DFT results

- (10-10) face of AlN whose topmost Al atoms each carry one NH2 and whose topmost N atoms each carry one H, band of the twist of NH2 bonded to Al and Hf (mixed with the bend of NH bonded to three Al; wag of NH2 bonded to Al and Hf; one mode per cell) at the reacting site after the step N-H* + HfCl4 → N-HfCl3* + HCl, lateral cell size 0.9 nm²: r2SCAN+rVV10 (remark: noisy force constants; the product may have lower forms) harmonic wavenumber 859 cm-1
- elementary step cyclo[CH2CH2CH2CH2CH2]* → cyclo[CH2CH2CH2CH2CH]* + H* on the Al/Co-terminated CoAl(110) surface: harmonic transition-state theory on r2SCAN+rVV10//rev-vdW-DF2 (remark: the same calculation in rev-vdW-DF2 missed its lab check on barriers; the slab's lower magnetic state isn't used) log10 of the forward rate constant in s⁻¹ (200 °C) 6.9, log10 of the forward rate constant in s⁻¹ (300 °C) 7.9, log10 of the forward rate constant in s⁻¹ (400 °C) 8.7, log10 of the backward rate constant in s⁻¹ (300 °C, per site at unit coverages) 5.0, log10 of the reaction probability per collision from the gas (300 °C) -3.0
- trifluoroacetylacetone (enol) adsorbed on hydroxylated monoclinic ZrO2(-111), with 4.5 bridging OH per nm², coverage 0.75 per nm², reacted: split into C5H4O2F3 (on Zr) and H (on O), 1 O-H bond opened: r2SCAN+rVV10 (remark: not checked against measurements; other products may be lower) reactive adsorption energy from the gas (negative if exothermic) -1.90 eV
- hydrogenated amorphous silicon carbon nitride (SiCN:H) with 39 at.% H (model composition Si36N22C28H54), one Ar atom, energetically preferred site in one glass model, centered 2.36 Å from the nearest atom of the unperturbed network, closest approach Ar–H at 2.39 Å: r2SCAN+rVV10 (remark: not checked against measurements; the glass is a bond-switching model) solution energy (from the free gas, negative if bound) -0.11 eV, zero-point correction to the solution energy 0.02 eV
- reaction BC* → B* + C* on Si-terminated PtSi(011) (axes b < a < c): RPBE//rev-vdW-DF2 (remark: not checked against measurements; the surface itself rearranges) reaction energy (each species adsorbed separately) 1.23 eV
- hydrolytic cleavage of the silicon–oxygen bond of the SiO2 model compound Si(OH)2F-OSi(OH)3 facilitated by aqueous H2SO4, with 3 extra water molecules treated explicitly, 1 mol L⁻¹ preassembled etchant, via an associative pathway: r2SCAN-D4/SMD//B3LYP-D4 (remark: this method missed its lab check) Gibbs energy of the third intermediate relative to the separated reactants (adduct, 25 °C) 47.7 kJ/mol, Gibbs energy of the fourth transition state relative to the separated reactants (Si-O breaks, 25 °C) 52.3 kJ/mol, Gibbs energy of the product complex relative to the separated reactants (25 °C) 22.3 kJ/mol
- bare Ru(0001) versus methylated amorphous SiO2 (a model of SiOCH), with 2.8 Si-CH3 and 1.4 OH per nm², initial uptake of bis(ethylcyclopentadienyl)ruthenium after the inhibitor benzenethiol (100 Pa; a full layer wherever it stays), precursor partial pressure 10 Pa: transition-state theory on r2SCAN+rVV10 (no better than guessing on published processes) (remark: this method missed its lab check on sticking probabilities; first steps on ideal surfaces, not a film's selectivity; one patch of a glass that a learned potential made; the limits are for a further step that takes 1 s or no time; the slab may have a lower form; this approach missed its lab check on selectivity; uptake on Ru(0001) is rough; uptake on SiOCH may be too high) lower limit of log10 of the uptake rate on Ru(0001) over that on SiOCH (150 °C) -14.0, lower limit of log10 of the uptake rate on Ru(0001) over that on SiOCH (250 °C) -9.1, lower limit of log10 of the uptake rate on Ru(0001) over that on SiOCH (350 °C) -8.5, upper limit of log10 of the uptake rate on Ru(0001) over that on SiOCH (150 °C) -3.0, upper limit of log10 of the uptake rate on Ru(0001) over that on SiOCH (250 °C) -3.3, upper limit of log10 of the uptake rate on Ru(0001) over that on SiOCH (350 °C) -3.7
- polar orthorhombic (Pca21) Hf0.5Zr0.5O2 with La on 6.25% of the cation sites and compensating vacancies on 1.56% of the O sites, (001) film at -1% biaxial strain, one quasi-random Hf15Zr15La2O63 cell, lowest unconstrained path found for polarization reversal in 32 formula units: r2SCAN+rVV10 (remark: not checked against measurements) switching barrier 34.0 meV per formula unit
- α-quartz SiO2 (P3_221), H interstitial defect neighboring a Hf substitutional on Si, q = 0, S = 1/2, approximately C1 symmetry: DD-PBE0 on HSE06 geometries (remark: this charge is never the stable one) net spin on all the H atoms 0.82 electrons, net spin on all the Hf atoms 0.01 electrons, net spin on all the O atoms 0.17 electrons, net spin on all the Si atoms 0.00 electrons
- bond scission of adsorbed HCO that gives CH* and O* on ruthenium (10-15): rev-vdW-DF2 (remark: not checked against measurements) reaction energy (each species adsorbed separately) -1.02 eV
- In-Ga-Zn oxide (amorphous, 1:3:6 metal atomic ratio), O atom (neighbours Ga at 1.85 Å (which has 3 O), Ga at 1.88 Å (4 O), Zn at 1.98 Å (5 O); 2.97 Å from the defect) at an O vacancy (charge +1; the missing O was bonded to 1 In, 1 Ga and 1 Zn; nearest metals Ga at 2.1 Å, In at 2.1 Å, Zn at 2.5 Å, Zn at 3.2 Å and Ga at 3.4 Å): HSE06 on r2SCAN geometries (remark: not checked against measurements; a learned potential made the glass; this form is never the stable one in HSE06) isotropic ¹⁷O hyperfine coupling -71.8 MHz, principal ¹⁷O hyperfine value (smallest in size) -60.5 MHz, principal ¹⁷O hyperfine value (middle in size) -61.0 MHz, principal ¹⁷O hyperfine value (largest in size) -94.0 MHz
- In-Ga-Zn oxide (amorphous, 5:1:3 metal atomic ratio), O atom (bonded to 1 Ga and 2 Zn; 3.67 Å from the defect) at interstitial H (charge +1; as a hydroxyl; nearest metals Zn at 2.2 Å, Ga at 2.4 Å, In at 2.5 Å, In at 2.8 Å and In at 2.9 Å): r2SCAN (remark: such values missed their lab check; a learned potential made the glass) quadrupole coupling C_Q of ¹⁷O 5.37 MHz, field-gradient asymmetry η 0.56
- 5-layer stack of MoS2 in AbA BcB CaC BcB CbC stacking, site order: bottom to top, uppercase = anion: LDA (remark: not checked against measurements) spacing between the facing atomic planes of layers 1 and 2 (from the bottom) 2.893 Å, spacing between the facing atomic planes of layers 2 and 3 (from the bottom) 2.896 Å, spacing between the facing atomic planes of layers 3 and 4 (from the bottom) 2.898 Å, spacing between the facing atomic planes of layers 4 and 5 (from the bottom) 2.926 Å
- α-Al2O3 (R-3c), C on O's site next to interstitial H, charge 0, spin 1/2, about C1 symmetry, nucleus: O with 4 Al at 1.87 to 1.99 Å, 2.7 Å from the atom with the most spin: DD-PBE0 on HSE06 geometries isotropic ¹⁷O hyperfine coupling a -23.4 MHz, axial ¹⁷O hyperfine coupling b (A∥ = a + 2b) -6.23 MHz, quadrupole coupling eQVzz/h of ¹⁷O 2.29 MHz, net spin on the atom (in its Voronoi cell) 0.035 electrons
- a-InGaZnO4 at a low density of 4.75 g/cm³, O atom (of a hydroxyl; neighbours Zn at 2.21 Å (which has 4 O), In at 2.26 Å (6 O), In at 2.43 Å (6 O); H at 0.973 Å; 0.97 Å from the defect) at interstitial H (charge +1; as a hydroxyl; nearest metals Zn at 2.6 Å, In at 2.6 Å, In at 2.7 Å, Ga at 3.3 Å and Ga at 3.6 Å): r2SCAN with a full core hole (remark: such values missed their lab check; a learned potential made the glass; includes a lasting rearrangement of the glass) shift of the onset of the O K-edge absorption (relative to the same atom without the defect) 2.60 eV, shift of the centroid of the O K-edge absorption (relative to the same atom without the defect) 0.61 eV
- gas-phase ion-pair process e⁻ + Si(CF3)Cl → SiCl⁺ + CF3⁻ + e⁻: PBE0-D3(BJ)//ωB97X-D3(BJ) (remark: not checked against measurements) thermochemical threshold energy at 0 K 8.69 eV
- O⁻ production by DEA to gas-phase RuO3F with RuO2F as the neutral fragment: B2GP-PLYP-D3(BJ)//ωB97X-D3(BJ) (remark: not checked against measurements) thermochemical threshold energy at 0 K 1.67 eV
- Ge(110), with one H on each top Ge atom, etch step (*Ge)(*GeH)2GeH + HBr(g) → (*Ge)(*GeH)2GeBr + H2(g) (HBr replacing H), 1.36 nm² cell: HSE06-D3(BJ)//r2SCAN+rVV10 (remark: its k-points omit Γ, so the gap may be too wide) computed gap of the thin slab with its surface states (before the step) 2.47 eV, highest occupied level of the slab (before the step, relative to vacuum) -5.15 eV, lowest unoccupied level of the slab (before the step, relative to vacuum) -2.68 eV, computed gap of the thin slab with its surface states (at the transition state) 2.03 eV, computed gap of the thin slab with its surface states (after the step, with any gaseous product gone) 2.46 eV, highest occupied level of the slab (after the step, with any gaseous product gone, relative to vacuum) -5.39 eV
- gas-phase reaction BiMe2(NHtBu) → BiMe2 + NHtBu: PBE0-D3(BJ) (remark: not checked against measurements) bond dissociation enthalpy at 298 K 202.1 kJ/mol, reaction entropy at 298 K and 1 bar 184 J/(mol K)
- ZnO (wurtzite), (0001) thin film under +3% biaxial strain: r2SCAN+rVV10 density 5.632 g/cm³, effective polar phonon frequency (perpendicular to c) 385 cm-1, effective polar phonon frequency (along c) 346 cm-1
- gaseous Hf(SMe)4⁺, doublet, cation of: tetrakis(methanethiolato)hafnium: ωB97X-D3(BJ) Hirshfeld charge on the Hf atom 0.55 e, least positive Hirshfeld charge on one methanethiolato ligand 0.05 e, most positive Hirshfeld charge on one methanethiolato ligand 0.18 e, Hirshfeld spin population on the Hf atom 0.00, lowest Hirshfeld spin population on one methanethiolato ligand 0.00, highest Hirshfeld spin population on one methanethiolato ligand 0.53
- p(2×1)-O/Mo(110) (0.5 ML, threefold hollow), C atom (bonded to O and Ru, and to 3 Mo of the surface) of intact adsorbed tricarbonyl(1,3-cyclohexadiene)ruthenium, surface coverage 0.89 nm⁻²: r2SCAN ΔSCF on r2SCAN+rVV10 geometries (remark: its lab check passed, but had no case like this; at best metastable, as a reacted form is lower) core-level C 1s binding energy (from the Fermi level, calibrated to one measured line) 284.74 eV
- amorphous In-Ga oxide (In:Ga = 3:1), O atom (bonded to 4 In; 2.83 Å from the defect) at an O vacancy holding two H (charge 0; as two H on metals; the missing O was bonded to 3 In; nearest metals In at 1.9 Å, In at 2.1 Å, In at 2.1 Å, In at 3.7 Å and In at 3.7 Å): HSE06 on r2SCAN geometries (remark: such values missed their lab check; a learned potential made the glass) quadrupole coupling C_Q of ¹⁷O 3.85 MHz
- Hf(NH)Br adsorbate on the Hf/N-terminated HfN(100) facet: rev-vdW-DF2 (remark: this method missed its lab check; the program warned about an electronic state) formation energy (against Hf(s), HBr(g), NH3(g) and H2(g)) -3.38 eV
- clean W(110) surface, reaction HfCp(NMe2)3 → C11H22HfN3* + H* (by C-H scission; HfCp(NMe2)3 = (cyclopentadienyl)tris(dimethylamido)hafnium) at a full inhibitor layer of thiophene (bound by thiophene → C4H4S*; 2.7 per nm²), lateral cell area 1.48 nm², under 10 Pa of gas: transition-state theory on optB88-vdW//r2SCAN+rVV10 (remark: not checked against measurements; with estimated vibrations) Arrhenius activation energy of the reaction from the adsorbed state (250 °C) 0.99 eV, log10 of the rate constant of the reaction from the adsorbed state in s⁻¹ (250 °C) -1.3, log10 of the reaction probability per collision (250 °C) -10.6
- atomic F adsorbed on N-terminated ε-TaN(10-11): rev-vdW-DF2 zero-point energy change on adsorption 0.05 eV, net Bader charge on the adsorbate -0.68 e, work function change on adsorption (one adsorbate per 1.12 nm²) 0.33 eV, highest harmonic wavenumber of the adsorbate 580 cm-1
- surface step MoO2Cl2* + H* ⟶ MoO2Cl* + HCl* on tetragonal MoSi2(112) terminated by Si: RPBE//rev-vdW-DF2 (remark: this method puts whole depositions too far uphill; the surface itself rearranges) reaction energy (each species adsorbed separately) 0.39 eV
- product adduct of CH3OH and Si(OH)(OSiH3)3 resulting from the gas-phase reaction between H2O and Si(OCH3)(OSiH3)3, singlet; second reactant: a molecular model of a methoxy group; surface modeled: silica: ωB97M-V//ωB97X-D3(BJ) (remark: not checked against measurements) enthalpy at 298 K relative to the separated reactants -26.8 kJ/mol
- HfZrO4 (hafnium zirconium oxide) (Pc), Co substitutional on Hf, overall spin moment 4 μB when the defect charge is +1, 5 μB when it is 0, metastable arrangement when it is +1: HISS (remark: the same atoms are lower as another defect; may be a broken-symmetry spin state) mass-weighted displacement ΔQ between the charge states (+1/0) 3.39 amu^½ Å, largest displacement of an atom between the charge states (+1/0) 0.17 Å
- intermediate of the gas-phase ligand exchange Rh(acac)(cod) + AlH3 → RhH(cod) + AlH2(acac), singlet, with both the old and the new bonds; acac: acetylacetonate, cod: 1,5-cyclooctadiene: ωB97X-D3(BJ) entropy at 298 K and 1 bar relative to the separated reactants -146.4 J/(mol K), Rh-Al distance (additional bond between the two reactants) 2.62 Å, Rh-Al Mayer bond order (additional bond between the two reactants) 0.40, total Hirshfeld charge on the first reactant's atoms 0.18 e
- bixbyite-phase Y2O3 (111) surface after fluorination (9.3 × 10¹⁴ F atoms/cm²), surface Y atom (bonded to 3 O and 4 F; 1.2 Å below the surface's top heavy atom; one of 5 alike): r2SCAN ΔSCF on r2SCAN+rVV10 geometries (remark: its lab check passed, but had no case like this; one of several forms of this termination; its calibration, in a metal, may not carry over; less sure for a transition metal in a compound) core-level Y 3d5/2 binding energy (from the vacuum level, calibrated to one measured line) 162.24 eV
- amorphous TiO2 surface with an OH density of 4.1 nm⁻², reaction Mo(cht)(CO)3 → Mo(cht)(CO)2* + CO (Mo(cht)(CO)3 = tricarbonyl(cycloheptatriene)molybdenum), lateral cell area 1.46 nm², under 10 Pa of gas: transition-state theory on r2SCAN+rVV10 (remark: this method missed its lab check on sticking probabilities; one patch of a glass that a learned potential made; with estimated vibrations) Arrhenius activation energy of the reaction from the adsorbed state (250 °C) 1.58 eV, log10 of the prefactor of the reaction from the adsorbed state in s⁻¹ (250 °C) 12.7, log10 of the rate constant of the reaction from the adsorbed state in s⁻¹ (250 °C) -2.5, log10 of the reverse rate constant in s⁻¹ (250 °C) 8.4, log10 of the reaction probability per collision (250 °C) -11.4